{"compound": "Sr5CaZn4", "space_group": "P4/mmm", "method": "HSE06", "near-Fermi-level density of states (DOS, window half-width ≈ 0.2 eV) [states/eV per atom]": 0.708}
{"compound": "SrRuFeGe2", "space_group": "I-4m2", "method": "r2SCAN", "near-Fermi-level density of states (DOS, window half-width ≈ 0.2 eV) [states/eV per atom]": 0.396, "spin polarization around the Fermi energy [%]": -13.83, "maximum spin magnetic moment on a single atom [μB]": 2.659}
{"compound": "MgSc2Sn2", "space_group": "P4/mbm", "system": "(100) surface, 11.1 Å film", "method": "r²SCAN+rVV10", "near-Fermi-level density of states (DOS, window half-width ≈ 0.2 eV) [states/eV per atom]": 0.570}
{"compound": "iridium monoboride", "system": "(100)-cut slab, around 8 Å in thickness", "method": "HSE03", "remark": "doubtful", "near-Fermi-level density of states (DOS, window half-width ≈ 0.2 eV) [states/eV per atom]": 0.388}
{"compound": "(010)-oriented Sc6NiGa5 surface", "space_group": "Cmmm", "system": "t_film = 13.9 Å", "method": "HSE06", "near-Fermi-level density of states (DOS, window half-width ≈ 0.2 eV) [states/eV per atom]": 0.363}
{"compound": "Sc3Zn2Ga", "space_group": "P-3m1", "method": "r2SCAN", "near-Fermi-level density of states (DOS, window half-width ≈ 0.2 eV) [states/eV per atom]": 0.673}
{"compound": "Rh2InSn", "system": "(100)-cut slab, around 9 Å thick, {110} surface in the parent cubic setting", "method": "PBEsol", "near-Fermi-level density of states (DOS, window half-width ≈ 0.2 eV) [states/eV per atom]": 0.566}
{"compound": "(100)-oriented TiVAs surface", "space_group": "P4/nmm", "system": "t_film = 7.1 Å", "method": "PBEsol", "near-Fermi-level density of states (DOS, window half-width ≈ 0.2 eV) [states/eV per atom]": 0.886}
{"compound": "MgZrNi2", "system": "(010)-cut slab, around 10 Å in thickness, indices relative to the ordered structure's axes, outermost Mg exchanged for Cd", "method": "LDA", "near-Fermi-level density of states (DOS, window half-width ≈ 0.2 eV) [states/eV per atom]": 0.793}
{"compound": "(100)-oriented triiron aluminide surface", "space_group": "I4/mmm", "system": "t_film = 4.0 Å", "method": "PBEsol+SOC", "near-Fermi-level density of states (DOS, window half-width ≈ 0.2 eV) [states/eV per atom]": 0.855, "maximum spin magnetic moment on a single atom [μB]": 2.361, "max. abs. orbital moment on a single atom [μB]": 0.066}
{"compound": "Ta3Au", "space_group": "P4/mmm", "method": "HSE06", "near-Fermi-level density of states (DOS, window half-width ≈ 0.2 eV) [states/eV per atom]": 0.641, "⟨v_F⟩ [10⁵ m/s]": 4.790}
{"compound": "(110)-oriented Mg4Ag5Zn surface", "space_group": "P4/mmm", "system": "t_film = 9.2 Å", "method": "OFR2", "remark": "doubtful", "near-Fermi-level density of states (DOS, window half-width ≈ 0.2 eV) [states/eV per atom]": 0.366}